First-principles data

G0W0@r2SCAN, before the exciton run on K₂TeO₃ (space group P3̄, no. 147) finished: one-shot GW bandgap before subtracting the exciton binding energy = 6.21 eV
r²SCAN run on Ta₃GaC₂ (space group P6₃/mmc, no. 194) finished: formation energy per atom = -0.63 eV atom⁻¹
r²SCAN run on Ir₃Te₂Se₆ (space group R3̄, no. 148) finished: V/N = 21.6 Å³/atom
r2SCAN with independent particles and G0W0's gap, at long wavelengths run on zinc-blende CdSe (space group F-43m), gap: G0W0, wavelength: 589, thickness: 50 finished: static refractive index in the independent-particle approximation = 2.44, long-wavelength birefringence in the independent-particle approximation = 0.000 [experimental value: CdSe (P63mc): refractive index 2.4 (at 4300 nm), size of the birefringence 0.019 (single crystal, positive (ne > no))]
BSE on r2SCAN run on Sr₂NI (space group R3̄m, no. 166) finished: nitrogen K-edge XANES linear dichroic signal = 1.43 Mb, BSE core-exciton binding energy of the first N K-edge peak = -0.6 eV
HSE run on double perovskite Ba₂YSbO₆ (remark: without LO-TO splitting) finished: highest phonon wavenumber at q = 0 (without LO–TO splitting) = 773 1/cm
r2SCAN+U run on Cd₂Mn₃O₈(100) surface (space group C2/m, no. 12) finished: E_surf = 0.97 J/m²
r2SCAN+rVV10 run on Nb2CuSi2 (space group C2/m), (20-1) surface finished: E_surf = 1.94 J/m²
r²SCAN run on Ga₂AlAsTe₃(201̄) surface (space group Cm, no. 8) finished: E_surf = 0.44 J/m²
HSE run on α-CsSb finished: formation energy per atom = -0.53 eV atom⁻¹
r²SCAN run on BaPtIn₆ (space group P4/mmm, no. 123) finished: V/N = 26.5 Å³/atom
r2SCAN, from the Fermi surface run on Li₆Hg₃Tl (space group P2₁/m, no. 11) finished: mean plasma energy ħω_p = 4.89 eV
Boltzmann equation in r2SCAN+rVV10 run on Ga₂Te₃ (space group Cc, no. 9), temperature: 600 finished: isotropic average of the lattice thermal conductivity tensor at 600 K (Boltzmann transport, r2SCAN meta-GGA) = 1.53 W/m-K, lowest principal lattice thermal conductivity at 600 K from the phonon Boltzmann equation with r2SCAN force constants = 1.25 W/m-K, r2SCAN Boltzmann-transport lattice thermal conductivity anisotropy (highest/lowest direction) at 600 K = 1.41, average frequency-normalised phonon linewidth at 600 K (Boltzmann transport, r2SCAN) = 2.69 %, off-diagonal share of the lattice thermal conductivity at 600 K from r2SCAN Boltzmann transport = 6.54 %
r²SCAN run on Zr₃GeN₂ (space group P6₃/mmc, no. 194) finished: calculated density = 7.14 g/cm3, E_hull (compound itself excluded from the hull) = 102 meV per atom, cohesion energy = 6.58 eV atom⁻¹, density of states at the Fermi energy = 0.30 per eV per atom
DD-RSH-CAM with spin-orbit coupling run on zinc-blende MgSe (space group F-43m) finished: computed band gap Eg = 4.44 eV [experimental value: band gap 4.05 eV (zinc blende, 300 K)]
r²SCAN run on La₄Co₂Sn₅(101̄) surface (space group C2/m, no. 12) finished: E_surf = 0.82 J/m²